Calculated properties

## Cu2 Se3 Sn1 Te1 Zn1 (Cm), P incorporated on the Te sublattice (P$_\text{Te}$), 1 in every 4 substituted
PBEsol results
substitution energy E$_{sub}$: 0.33 eV

## Au3 Pd12 Sb1 (P4/mmm), In incorporated on the Au sublattice (In$_\text{Au}$) (site 1 of 2), 1 in every 6 substituted
vdW-DF2 results
remark: doubtful: it includes the strain energy of another functional's geometry
substitution energy E$_{sub}$: -1.33 eV

## Bi3SbS2Te4 (Pm), P substituting for Sb, 1 in 4
rVV10 results
substitution energy E$_{sub}$: 0.72 eV

## Co1 Ta2 (I4/mcm), Sb incorporated on the Ta sublattice (Sb$_\text{Ta}$), 1 in every 16 substituted
r2SCAN results
substitution energy E$_{sub}$: 0.63 eV

## B1 Ru1 Ta1 (Pmma), Nb incorporated on the Ta sublattice (Nb$_\text{Ta}$) (11-fold site), 1 in every 12 substituted
LDA results
remark: doubtful: it includes the strain energy of another functional's geometry
substitution energy E$_{sub}$: 0.15 eV

## ordered Sc$_{0.375}$In$_{0.125}$Al$_{0.5}$N (Cm), Sn incorporated on the Al sublattice (Sn$_\text{Al}$) (site 4 of 4), 1 in every 8 substituted
HSE06 results
remark: doubtful: it includes the strain energy of another functional's geometry
substitution energy E$_{sub}$: 4.64 eV

## ordered In$_{0.75}$Ga$_{0.25}$N (P$\bar{4}$m2), B incorporated on the Ga sublattice (B$_\text{Ga}$), 1 in every 8 substituted
MACE-MPA-0 (machine-learned potential) results
substitution energy E$_{sub}$: 1.27 eV

## ordered Ga$_{0.8}$Al$_{0.2}$As$_{0.2}$Sb$_{0.8}$ (R3m), In incorporated on the Al sublattice (In$_\text{Al}$), 1 in every 4 substituted
SevenNet-l3i5 (machine-learned potential) results
substitution energy E$_{sub}$: 0.25 eV

## ordered Hf$_{0.5}$Zr$_{0.5}$S$_{0.5}$Se$_{1.5}$ (P$\bar{3}$m1), Sc incorporated on the Hf sublattice (Sc$_\text{Hf}$), 1 in every 8 substituted
LDA results
remark: doubtful: it includes the strain energy of another functional's geometry
substitution energy E$_{sub}$: -0.04 eV

## orthorhombic perovskite barium metatitanate, Y incorporated on the Ba sublattice (Y$_\text{Ba}$), 1 in every 8 substituted
SG4 results
substitution energy E$_{sub}$: -0.27 eV

## tantalum disilicide (P3$_2$12), Cr incorporated on the Si sublattice (Cr$_\text{Si}$), 1 in every 18 substituted
PBEsol results
substitution energy E$_{sub}$: 2.06 eV

## LaY2ScP4 (P2/m), Si substituting for P (next to 1 La, 2 Sc and 3 Y), 1 in 16
r2SCAN results
substitution energy E$_{sub}$: 2.79 eV

## KZrSe2F (P21/m), I substituting for Se (5-fold site), 1 in 16
PBEsol results
substitution energy E$_{sub}$: 0.02 eV

## K2Li3I5 (C2/m), Na substituting for Li (4-fold site), 1 in 9
rMS-RPBEl results
remark: doubtful: it includes the strain energy of another functional's geometry
substitution energy E$_{sub}$: 0.06 eV

## Ti$_3$C$_2$Si MAX phase, Al incorporated on the Ti sublattice (Al$_\text{Ti}$) (6-fold site), 1 in every 24 substituted
r2SCAN+D3(BJ)-ATM results
substitution energy E$_{sub}$: 2.95 eV

## Ag2 S2 Sr1 (Fddd), La incorporated on the Sr sublattice (La$_\text{Sr}$), 1 in every 6 substituted
LDA results
remark: doubtful: it includes the strain energy of another functional's geometry
substitution energy E$_{sub}$: 0.05 eV

## MgZrIrCo (F-43m), Ni substituting for Co, 1 in 8
PBEsol results
remark: doubtful: the cells may be in different spin or electronic states, so their differences needn't come from the stated change
substitution energy E$_{sub}$: -0.25 eV

## gamma′-TaCo3, Na replacing Co, 1 in 24
MS-B86bl results
remark: doubtful: it includes the strain energy of another functional's geometry
substitution energy E$_{sub}$: 4.47 eV

## ordered Ta$_{1.5}$Nb$_{1.5}$WC$_2$ (P3m1), Zr incorporated on the Ta sublattice (Zr$_\text{Ta}$) (site 2 of 3), 1 in every 12 substituted
PBEsol results
substitution energy E$_{sub}$: 0.06 eV

## C1 N2 O2 Yb2 (P$\bar{3}$m1), B incorporated on the C sublattice (B$_\text{C}$), 1 in every 4 substituted
mBEEF results
remark: doubtful: it includes the strain energy of another functional's geometry
substitution energy E$_{sub}$: 1.15 eV

## rock-salt TaC (Fm-3m), Zn substituting for Ta, 1 in 27
r2SCAN results
substitution energy E$_{sub}$: 3.41 eV

## Cu1 Ga3 Pd4 Y2 (C222), Ni incorporated on the Pd sublattice (Ni$_\text{Pd}$) (site 2 of 3), 1 in every 12 substituted
PBEsol results
remark: doubtful: it relaxed to a cell whose proportions differ from the given one's by over 8%
substitution energy E$_{sub}$: 0.68 eV

## NaInSi$_2$O$_6$ pyroxene, Al incorporated on the Si sublattice (Al$_\text{Si}$), 1 in every 8 substituted
PET-OMat-S (machine-learned potential) results
substitution energy E$_{sub}$: 1.52 eV

## BaCu2O2 (I41/amd), B substituting for Cu, 1 in 12
MS0 results
remark: doubtful: it includes the strain energy of another functional's geometry
substitution energy E$_{sub}$: -0.73 eV